Computed values

| Formula | Symmetry | Case | Method | Formation energy E_f [eV] |
|---|---|---|---|---|
| TlAgTe (thallium silver telluride) | I4/m | neutral point defect V_Ag, Ag-rich | r2SCAN+rVV10 | 0.7 |
| Ru3IrO8 (ruthenium iridium oxide) | Immm | neutral point defect V_O, O-rich | r²SCAN | 3.9 |
| NaInO2 (sodium indate) | R-3m | neutral point defect V_O, O-rich | r²SCAN | 4.7 |
| Zn2TeSe | R3m | neutral point defect V_Zn, Zn-rich | r2SCAN+rVV10 | 2.3 |
| Tl4Nb4O13 (thallium niobium oxide) | F-43m | neutral point defect V_O, O-rich | r2SCAN+rVV10 | -0.1 |
| Hf5Al3C (hafnium aluminum carbide) | P63/mcm | neutral point defect V_Al, Al-rich | r²SCAN | 2.7 |
| MnFeGa | Pnma | neutral Mn vacancy, Mn-rich | r²SCAN | 1.6 |
| La2InTe | Cmcm | neutral Te vacancy, Te-rich | r2SCAN+rVV10 | 4.8 |